Computed values

Within SOGGA, Na4SiGeO6 (Cm) (2 + 2 superlattice) is found to have an atomic volume of 13.4 Å^3/atom.

Within EAM (force field), Fe2Ni5Pd5 (Pmmm) (1:1 superlattice) is found to have a Voigt–Reuss–Hill shear modulus of 49.68 GPa, a Hill Young's modulus E_H of 134.7 GPa, a Poisson's ratio from the Hill-averaged bulk and shear moduli of 0.356, a longitudinal wave speed c_L in a polycrystal of 4.698 km s⁻¹, a polycrystalline transverse sound velocity of 2.221 km s⁻¹ and a Θ_D (elastic) of 317.4 K.

Within HSE06 hybrid DFT, cubic perovskite YAlO3 (Pm-3m) is found to have a reciprocal of the direction-averaged inverse hole effective mass of 0.732 m₀ and a median of the optical transition energies of 11.11 eV.

Within r2SCAN+SOC, HfLi2Au2Hg (Cm) (remark: doubtful: it includes the strain energy of another functional's geometry) is found to have a ΔE_f of -0.37 eV atom⁻¹.

AuIn (P63/mmc) was studied in MS0, where its atomic volume equals 21.7 Å^3/atom.

Hf2Ti2PdCu (Cmm2) (2 + 2 superlattice) was studied in DFT (PBEsol), where its ΔE_f equals -0.29 eV atom⁻¹.

Within DFT-LDA, KRbCu2C4 (P4/mmm) (1 + 1 superlattice) (remark: doubtful: it includes the strain energy of another functional's geometry) is found to have a ΔE_f of 0.55 eV atom⁻¹.

Within DFT (PBEsol), Zr4Mn (I4/m) is found to have a ΔE_f of -0.04 eV atom⁻¹.